Computed values

w-AlN, As substituting for N, uncharged
functional: HSE06 (partly with r2SCAN force constants) + T-matrix
remark: not checked against measurements
resonant phonon-scattering frequency: 4.0 THz